Simulation summary

Q: What does scalar-relativistic ωB97M-V give for the isolated neutral Fe–Co diatomic system (lowest electronic state found, relative to the separate atoms) (remark: not checked against measurements)?
A: The E_int at R = 1.2 Å is 21.20 eV, the E_int at R = 1.3 Å is 13.35 eV, the E_int at R = 1.4 Å is 8.142 eV, the E_int at R = 1.5 Å is 5.061 eV, the E_int at R = 1.6 Å is 2.984 eV and the E_int at R = 1.8 Å is 0.621 eV.

Q: What does a collision-limit estimate on CCSD(T)//PBE0-D3(BJ) give for the gas-phase reaction MoCl5(OMe) → MoCl5 + OMe (remark: not checked against measurements)?
A: The upper bound on log10(k∞/s⁻¹) at 200 °C is -2.6, the upper bound on log10(k∞/s⁻¹) at 300 °C is 1.2 and the upper bound on log10(k∞/s⁻¹) at 400 °C is 3.8.